Computed values

With LAK, we obtain for Cs2HfF6 (space group P-3m1) (remark: without LO-TO splitting) a top zone-centre optical mode of 592 cm^-1.

With B3LYP, we obtain for corundum-type Mg4Ta2O9 a calculated Eg^dir of 6.26 eV.